Crystal  Space group  Theory  Bulk modulus [GPa]  measured
tungsten (W)  Im-3m, no. 229  GFN1-xTB (tight binding)  284  bulk modulus 308 GPa (bcc)
NiPdPtCo  Pmmm, no. 47  PET-OMat-S (machine-learned potential)  176  -
ordered Mg0.5Zn0.5Li3  P4/mmm, no. 123  PET-OMAD-S (machine-learned potential)  21  -
Ga3As2Sb  I-4m2  DFT (PBEsol)  59  -
LuSr2VO6  P4/mmm  PET-MAD-S 1.6 (machine-learned potential)  138  -
AlCr4S8  F-43m, no. 216  PET-OMat-S (machine-learned potential)  76  -
ZrSiC2  P6_3mc, no. 186  PET-OMat-S (machine-learned potential)  153  -
Ni5Pt3PdFe3  Pmmm, no. 47  MACE-MPA-0 (machine-learned potential)  209  -